Calculated properties

DFT (r2SCAN) gives ZnIr2Y2 (space group #71) an average volume per atom of 19.9 A^3/atom.
r2SCAN+rVV10 gives Tl5Te3 (space group #140) an average Bader charge of Tl of 0.39 e and an average Bader charge of Te of -0.66 e.
r2SCAN+rVV10 gives MgCeTlS3 (space group #62) an energy above hull (E_hull) of 56 meV/atom, an E_coh of 4.59 eV atom⁻¹, a volumetric mass density of 5.22 g/cc and a formation enthalpy with spin-orbit coupling of -1.601 eV atom⁻¹.
r2SCAN+rVV10 shifted to the HSE06 gap predicts that HgCl2·H2O (space group #36) has an absorption threshold for vertical transitions at α = 1 μm⁻¹ of 3.74 eV, a calculated E_onset − E_g of 0.61 eV, an absorption threshold for vertical transitions at α = 10 μm⁻¹ of 4.52 eV, a direct optical absorption coefficient α at λ = 589 nm of 0.00 per μm and a theoretical maximum power conversion efficiency of a 0.5 μm thick solar cell from direct absorption of 0.6 %.
r2SCAN+U gives Rb2MnU3O12 (space group R-3m) a conduction-band effective mass of 5.60 mₑ.
r2SCAN+rVV10 shifted to the HSE06 gap gives InRb4SbBr12 (space group #123) a long-wavelength refractive index of 2.01, a clamped-ion dielectric permittivity ε(∞) of 4.04, a refractive index at 589 nm of 1.63, a zero-frequency electronic birefringence Δn(0) of 0.032, a birefringence at 589 nm of 0.029 and an absorption threshold for vertical transitions at α = 1 μm⁻¹ of 1.43 eV.
hybrid DFT (HSE06) gives RbAg4Cu3F12 (space group Im-3) a calculated band-gap energy of 0.00 eV.
DFT (r2SCAN) gives SnZnPt (space group #216) an average Bader charge of Pt of -1.31 e, an average Bader charge of Zn of 0.52 e and an average Bader charge of Sn of 0.79 e.